Simulation summary

Fe1 Mg1 O4 Rh1 (P4122) by r2SCAN+U → dE_g/dP 0.3 meV/GPa, calculated band-gap deformation potential dE_g/d ln V -0.06 eV, calculated derivative of the smallest direct gap with respect to ln V -0.15 eV, volume scaling exponent of the magnetic moment 0.04, bulk modulus 181 GPa
Lu2MnS4 thiospinel by r²SCAN → C11 99.2 GPa, C12 56.7 GPa, C44 35.4 GPa
C3H8N4O2S (P21/c) by r2SCAN+rVV10 → electron effective mass at 2° from the c axis 3.9 mₑ, electron effective mass along b 9.9 mₑ, electron mass in a direction 2° away from the perpendicular to the b–c plane 20 mₑ
Ba3 Pd4 Zn4 (I-43m) by r²SCAN → interband ε2 at 0.5 eV 57, interband ε2 at 0.75 eV 33, interband ε2 at 1 eV 43, interband ε2 at 1.25 eV 20, interband ε2 at 1.5 eV 15, interband ε2 at 2 eV 11